Simulation summary

At the GGA-PBE level, a neutral Mg vacancy (site 2 of 2) in Mg3Zn5O8 (Amm2) (32-atom cell, from the pure elements) (remark: doubtful: it includes the strain energy of another functional's geometry) shows a formation energy of 8.2 eV.

According to SevenNet-0 (machine-learned potential), a neutral silicon-on-cobalt antisite in tetragonal CoNiSi4 (P4/mmm) (in-plane strain: -1% biaxial, plane: (001), cell size: 24 atoms, μi = μi(pure element)) has a formation energy of 2.8 eV.

According to MACE-MPA-0 (machine-learned potential), the neutral silicon vacancy (next to 1 Ge and 3 Si) in cubic GeSi7 (P-43m) (germanium-rich, 32 atoms/cell) has a formation energy of 2.4 eV.

According to GGA-PBEsol, the neutral germanium vacancy in tetragonal CGeSi2 (P-4m2) (pure-element reservoirs, 32-atom supercell) (remark: doubtful: it includes the strain energy of another functional's geometry) has a formation energy of -1.2 eV.